First-principles data

At the RPBE ΔSCF on r²SCAN+rVV10 geometries level, a surface Cu atom (bonded to H and 9 Cu, and to Si of the adsorbate; 0.1 Å above the adsorbate-free surface's top heavy atom; one of 2 alike) beside reacted Si2H6 (split into 2 × SiH3 (on Cu)) on pristine Cu(111) (coverage 1.14 per nm²) (remark: its lab check passed, but had no case like this; other products may be lower) shows a binding energy of the Cu 2p3/2 photoemission line (zero at the Fermi level, calibrated using one measured line) of 933.01 eV and a binding energy offset of the copper 2p3/2 photoemission peak from the substrate's own peak of 0.20 eV.